| compound | space group | system | theory | remark | result |
|---|---|---|---|---|---|
| θ-Al2O3 | #12 | Al vacancy neighboring a substitutional N impurity at the O site (VAl–NO), charge -3, spin 1/2, on the Al site with 4 O at a mean 1.77 Å and the O site with 3 Al at a mean 1.83 Å, about Cs symmetry, nucleus: Al with 4 O at 1.76 to 1.83 Å, 2.47 Å from the atom with the most spin, mean of 2 alike | HSE06 | the isotropic part lacks core polarization | isotropic ²⁷Al hyperfine coupling a -5.35 MHz; axial ²⁷Al hyperfine coupling b (A∥ = a + 2b) 0.66 MHz |
| cubic diamond (C) | - | substitutional Re dopant (ReC), total spin moment of 1 μB in the 0 charge state and 0 μB in the -1 charge state | HISS | such values missed their lab check | emission width at 0 K (electron capture at charge 0) 0.12 eV; emission width at 0 K (hole capture at charge -1) 0.12 eV |